First-principles data

compound  symmetry  theory  density of states within about 0.2 eV of the Fermi level [states/eV per atom]  mean Fermi velocity [10⁵ m/s]
tetragonal LaC2  I4/mmm  r²SCAN  0.322  7.556